Computed values

| crystal | space group | theory | atomic volume [Å³/atom] |
|---|---|---|---|
| Bi2 Ca1 Ga2 | #166 | DFT-r2SCAN | 30.0 |